| Crystal | System | Functional | Remark | Result |
|---|---|---|---|---|
| SiN(CH3)2 on Si-terminated HfSi(210) (b < c < a setting) | - | RPBE//rev-vdW-DF2 | the same calculation in rev-vdW-DF2 missed its lab check | formation energy relative to CH4(g), NH3(g), SiH4(g) and H2(g) 2.01 eV |
| dmap adsorbed on Ni-terminated δ-Ni2Si(100) (axes b < a < c) | dmap: 1-dimethylamino-2-propoxide | RPBE//rev-vdW-DF2 | the same calculation in rev-vdW-DF2 missed its lab check | formation energy relative to CH4(g), H2O(g), NH3(g) and H2(g) 5.24 eV |
| F_O in low-density a-InGaZnO4 (5.53 g/cm³) | EF at CBM, vs. ½F2 and ½O2, original O-site coordination: 1 Ga (1.85 Å) + 2 Zn (1.87, 1.97 Å) | HISS | a learned potential made the glass; not checked against measurements; one site in one model; includes a lasting rearrangement of the glass | energy of formation for charge state -1 0.30 eV |
| CHCCH/W(110) | - | optB88-vdW//rev-vdW-DF2 | the same calculation in rev-vdW-DF2 missed its lab check | reaction energy of formation from gaseous CH4 and gaseous H2 1.96 eV |
| one added water molecule (whole or as two hydroxyls) in amorphous In-Ga-Zn oxide (In:Ga:Zn = 2:3:1) | at a site beside a void where it rests at charge 0 as two hydroxyls, with O bonded to Zn at 2.03 Å, In at 2.17 Å, In at 2.49 Å, and O bonded to Zn at 2.00 Å, In at 2.18 Å, In at 2.29 Å, Fermi level at the conduction band minimum, against water vapour | HSE06 (relaxed in HSE06) | a learned potential made the glass; not checked against measurements, and a related check on crystals missed; without dispersion; one site in one model | energy of formation for charge state 0 -1.04 eV |
| CH3CH(C)NCHCNC/Ni(111) | - | RPBE//rev-vdW-DF2 | the same calculation in rev-vdW-DF2 missed its lab check | formation energy relative to CH4(g), NH3(g) and H2(g) 11.01 eV |
| IrCl(CO) adsorbed on Ir(111) | - | optB88-vdW//rev-vdW-DF2 | the same calculation in rev-vdW-DF2 missed its lab check | formation energy with Ir(s), CH4(g), H2O(g), HCl(g) and H2(g) as reference species 0.71 eV |
| cyclic CH2CH2CHCHCH2CHCHCH adsorbed on the Cu(111) surface | - | RPBE//rev-vdW-DF2 | the same calculation in rev-vdW-DF2 missed its lab check | reaction energy of formation from gaseous CH4 and gaseous H2 10.54 eV |
| an O vacancy near the interface of amorphous HfO2 on amorphous InGaZn4O7 | 5.1 Å into the amorphous InGaZn4O7 from interface 2, at a site bonded to 2 Ga + 2 Zn, Fermi level at the VBM of amorphous InGaZn4O7, against O2 molecules | r2SCAN | one site in one model; the defect moves or rebonds away from this site; a lower structure may be missing; not checked against measurements | formation energy for a defect charge of +2 0.22 eV |
| atomic N adsorbate/tetragonal WSi2(112) (Si-terminated) | - | optB88-vdW//rev-vdW-DF2 | the same calculation in rev-vdW-DF2 missed its lab check | reaction energy of formation from gaseous NH3 and gaseous H2 -0.23 eV |
| SiHI2 on CsCl-structured RuSi(110), mixed Ru/Si termination | - | r²SCAN+rVV10//rev-vdW-DF2 | the same calculation in rev-vdW-DF2 missed its lab check | formation energy relative to HI(g), SiH4(g) and H2(g) -3.64 eV |
| self-trapped holes (a peroxide at charge +2) in amorphous In-Ga-Zn oxide (In:Ga:Zn = 2:1:1) | on atoms within a few Å of an O site at the top of the valence band, originally bonded to Zn at 1.90 Å, Ga at 1.97 Å, In at 2.05 Å, Fermi level at the conduction band minimum, against the perfect film | HISS | a learned potential made the glass; not checked against measurements, and a related check on crystals missed; a single hole may be bound too weakly; one site in one model | energy of formation for charge state +1 2.35 eV |
| SiH3 on a ScSi(010) surface terminated by both Sc and Si atoms (indexed with c < a < b) | - | RPBE//rev-vdW-DF2 | the same calculation in rev-vdW-DF2 missed its lab check | reaction energy of formation from gaseous SiH4 and gaseous H2 -0.63 eV |
| CH2CCCHCHCH adsorbed on the Al/Ir termination of IrAl(110) | - | RPBE//rev-vdW-DF2 | the same calculation in rev-vdW-DF2 missed its lab check | reaction energy of formation from gaseous CH4 and gaseous H2 8.40 eV |
| Ru(cyclo[CCHCHCHCH])Cp adsorbed on Ru(0001) | - | RPBE//rev-vdW-DF2 | the same calculation in rev-vdW-DF2 missed its lab check | reaction energy of formation from solid ruthenium, gaseous CH4 and gaseous H2 12.24 eV |
| SiH2CH3 adsorbed on Si-terminated C49-TiSi2(021) (axes a < c < b) | - | RPBE//rev-vdW-DF2 | the same calculation in rev-vdW-DF2 missed its lab check | formation energy relative to CH4(g), SiH4(g) and H2(g) -0.11 eV |
| C_i near the SiO2/4H-SiC interface, polar (0001) and (000-1) faces | 6.8 Å into the 4H-SiC from interface 1, the Si face, (0001), of 4H-SiC against SiO2, bonded to 1 C + 2 Si at charge +2, bonded to 1 C + 3 Si at charge -2, Fermi level at the VBM of 4H-SiC, against graphite | HISS | one site in one model; a lower state of another sort isn't counted; not checked against measurements | formation energy for a defect charge of +2 3.61 eV |
| Al(CH3)Cl/Mo(110) | - | r²SCAN+rVV10//rev-vdW-DF2 | the same calculation in rev-vdW-DF2 missed its lab check; a pose with a barely broken bond is lower; some starts fell apart, so it may be short-lived | formation energy referenced to solid Al and gas-phase CH4, HCl and H2 -1.98 eV |
| oxygen vacancy (V_O) close to the interface between amorphous Al2O3 and amorphous InGa3Zn2O8 | 4.0 Å deep in a-InGa3Zn2O8 from interface 1, bonded to 2 Ga and 1 In, for EF at the valence band edge of a-InGa3Zn2O8 and O2 molecules as the reservoir | r2SCAN | one site in one model; not checked against measurements | formation energy for a defect charge of +1 2.83 eV; formation energy for a defect charge of 0 4.07 eV |
| CH3N(CH3)NH adsorbed on the Hf/N termination of HfN(100) | - | r²SCAN+rVV10//rev-vdW-DF2 | the same calculation in rev-vdW-DF2 missed its lab check; the program warned about an electronic state | formation energy relative to CH4(g), NH3(g) and H2(g) 1.55 eV |
| oxygen vacancy (V_O) close to the interface between amorphous HfO2 and amorphous In3GaZn2O8 | 0.1 Å from interface 1 in a-HfO2, coordinated by 2 Hf and 1 Zn, EF at the a-In3GaZn2O8 VBM, chemical potential referenced to O2 molecules | HISS | one site in one model; not checked against measurements | formation energy for a defect charge of 0 5.42 eV |
| a Si vacancy near the interface of Si4O5N2 on Si(001) | 8.9 Å into the Si from interface 2, at a site bonded to 4 Si, Fermi level at the VBM of Si, against Si | r2SCAN | one site in one model; a nearby site is lower; a lower state of another sort isn't counted; a broken-symmetry spin state; not checked against measurements | formation energy for a defect charge of 0 4.01 eV |
| COOH on Si-terminated MnP-type RhSi(011), axes b < a < c | - | rev-vdW-DF2 | this method missed its lab check | formation energy relative to H2O(g), CH4(g) and H2(g) 1.12 eV |
| Al(N(CH3)2)I adsorbed on Al-terminated Al3Ta(110) | - | RPBE//rev-vdW-DF2 | the same calculation in rev-vdW-DF2 missed its lab check | formation energy with Al(s), CH4(g), NH3(g), HI(g) and H2(g) as reference species 0.20 eV |
| MoO(NH)(OH)Cl2 bound to the (001) face of β-Mo2N terminated by both molybdenum and nitrogen | - | rev-vdW-DF2 | this method missed its lab check | formation energy with Mo(s), HCl(g), NH3(g), H2O(g) and H2(g) as reference species -5.86 eV |
| CH3CH2CH2C on Si-terminated h-MoSi2(10-11) | - | rev-vdW-DF2 | this method missed its lab check | reaction energy of formation from gaseous CH4 and gaseous H2 2.72 eV |
| adsorbed cyclo[C(CHCH2)CCHCHCH] on the Si-terminated IrSi(011) surface (axes b < a < c) | - | optB88-vdW//rev-vdW-DF2 | the same calculation in rev-vdW-DF2 missed its lab check | reaction energy of formation from gaseous CH4 and gaseous H2 7.22 eV |
| Al(CH3)2Cp adsorbed on Al-terminated RuAl(100) | - | rev-vdW-DF2 | this method missed its lab check | formation energy (against Al(CH3)2Cp(g)) -1.62 eV; reaction energy of formation from solid aluminum, gaseous CH4 and gaseous H2 5.42 eV |
| Cl-for-O substitution in amorphous In-Zn oxide with 1 In to every 5 Zn | site: O, original bonds: Zn 1.96/1.99/2.01/2.09 Å, Fermi level: CBM, reference states: ½Cl2 and ½O2 | HSE06 (relaxed in HSE06) | a learned potential made the glass; not checked against measurements; one site in one model | energy of formation for charge state +1 1.55 eV |
| CH3C(N)N adsorbed on the Al/Co termination of CoAl(110) | - | optB88-vdW//rev-vdW-DF2 | the same calculation in rev-vdW-DF2 missed its lab check | formation energy relative to CH4(g), NH3(g) and H2(g) 1.62 eV |
| CHNH adsorbed on the Al/Ni termination of NiAl(110) | - | r²SCAN+rVV10//rev-vdW-DF2 | the same calculation in rev-vdW-DF2 missed its lab check | formation energy relative to CH4(g), NH3(g) and H2(g) 1.51 eV |
| Al(CH3)I adsorbed on Al-terminated Al3Ti(110) | - | optB88-vdW//rev-vdW-DF2 | the same calculation in rev-vdW-DF2 missed its lab check | formation energy referenced to solid Al and gas-phase CH4, HI and H2 -1.82 eV |